[GLLB-SC] ordered BeS0.5Se0.5 (I-42d), (100)-plane biaxial strain: -1% (remark: doubtful): average electron effective mass = 0.36 mₑ
[DFT (PBEsol)] AgGaSTe (I2_12_12_1): average electron effective mass = 0.08 mₑ
[WC] zirconium ruthenium iron silicide (ZrRuFeSi) (F-43m) (remark: doubtful: the gap is so narrow that the bands may be inverted): average electron effective mass = 0.61 mₑ
[r2SCAN meta-GGA] C10H4Cl2N2S (P-1) (remark: doubtful): average electron effective mass = 3.09 mₑ
[AM05] NbSeSH (R3m): average electron effective mass = 0.67 mₑ
[TASK] INiO6Rb (P312) (remark: doubtful): average electron effective mass = 3.31 mₑ
[DFT (PBEsol)] BiCl4Cu2S2Sb (Amm2): average electron effective mass = 0.40 mₑ
[r2SCAN meta-GGA] tetragonal HfO2, uniaxially strained by -0.8% along [110]: average electron effective mass = 0.92 mₑ